{"formula": "sapphire (Al2O3)", "case": "native O interstitial, charge +1, spin 1/2, about C1 symmetry, nucleus: Al with 6 O at 1.75 to 1.94 Å, 1.76 Å from the atom with the most spin", "xc": "PBEsol on HSE06 geometries", "²⁷Al quadrupolar coupling constant [MHz]": -12.9, "Voronoi spin population of the atom [electrons]": -0.003}